* ordered AlSb₀.₅As₀.₅ (space group P4̄m2): PBE volumetric mass density 3.887 g/cc, mean NN distance 2.560 Å, average distance from Sb to its 4 nearest neighbors 2.658 Å, average distance from As to its 4 nearest neighbors 2.527 Å
* RhPb2 (space group I4/mcm), (101) surface, 6.6 Å film: PBE (remark: doubtful: it includes the strain energy of another functional's geometry) γ_surf 0.57 J/m2
* (100)-oriented tetragonal LaOCl surface (space group P4/nmm), film thickness 10.3 Å: PBE electron affinity χ 1.63 eV
* zinc-blende CdTe, neutral vacant Cd site, 32-atom supercell: LDA (remark: doubtful: the moment doesn't fit the electron count, so bands are partly filled on this k-mesh) calculated largest spacing between adjacent energy levels near the Fermi level 0.555 eV, calculated occupied-unoccupied gap 0.000 eV [lab value: undoped CdTe (F-43m): band gap = 1.44 eV (298 K)]
* La3PTe2 (space group I4/mmm), (110) surface, 12.7 Å film: PBE+D3 vacuum work function 2.97 eV
* HfZrVN₃ (space group P3m1), W on the Zr site, site fraction 1/4: PBEsol lattice parameter a 3.113 Å, cell parameter along the c axis 7.466 Å, average distance from the dopant site to its 6 nearest neighbors 2.226 Å
* TiV2WO10 (space group Pmn21): r²SCAN+rVV10 (remark: doubtful) conduction-band effective mass 1.61 mₑ
* InGa₅N₆ (space group P3m1), C on the N site (site 2 of 6), 16.7% C substitution: LDA (remark: doubtful) total spin magnetic moment of the cell 0.061 μ_B, maximum site-projected spin moment 0.026 μ_B